Computed values

rev-vdW-DF2//r2SCAN+rVV10 predicts that HfCl4 adsorbed on a full inhibitor layer of phenylphosphonic acid (bound by PhPO3H2 → PC6H6O3* + ½ H2; 2.0 per nm²) on clean W(110) (surface cell area 1.48 nm²) (remark: not checked against measurements) has an E_ads of the molecule (negative = bound) of -1.14 eV.

optB88-vdW//r2SCAN+rVV10 predicts that the reaction C6H15OSi* + H2O → C6H16OSi + OH* at a full inhibitor layer of butyl(dimethylamino)dimethylsilane (bound by SiMe2(nBu)(NMe2) + H* → SiC6H15* + C2H7N; 2.5 per nm²) on a-HfO2 slab with 6.7 surface OH per nm² (surface cell area 1.19 nm²) (remark: r2SCAN+rVV10 missed its lab check on layers' densities and losses; one patch of a glass that a learned potential made; other bonds change too) has a reaction energy to the adsorbed products, relative to the separated reactants of -0.47 eV, a ΔE_rxn (separated reactants → separated products) of 0.87 eV and a reaction energy for desorption of the gaseous product of 1.34 eV.